## ZnO, antimony dopant on a zinc site (SbZn), charge +2, spin 1/2, about C3v symmetry, nucleus: Zn with 4 O at 1.93 to 2.08 Å, 3.35 Å from the atom with the most spin, mean of 6 alike
DD-PBE0 on HSE06 geometries results
remark: this charge is never the stable one
⁶⁷Zn electric quadrupole coupling e²qQ/h: 22.2 MHz
site spin magnetisation (Voronoi-cell integration): 0.005 electrons

## InGaZnO4 (space group P2/m), zinc-on-gallium antisite defect neighboring a zinc-on-gallium antisite defect (ZnGa–ZnGa), Ga and Zn ordered in rows, charge 0, spin 1, about C2h symmetry, nucleus: Zn with 5 O at 1.96 to 2.20 Å, 2.04 Å from the atom with the most spin, mean of 4 alike
DFT-HSE06 results
⁶⁷Zn electric quadrupole coupling e²qQ/h: 14.9 MHz
nuclear quadrupole coupling asymmetry η: 0.46
site spin magnetisation (Voronoi-cell integration): -0.002 electrons
PAW-sphere s spin population of the atom: -0.003 electrons
p-orbital spin population in the atom's PAW sphere: -0.005 electrons
d contribution to the site's PAW-sphere spin magnetisation: 0.006 electrons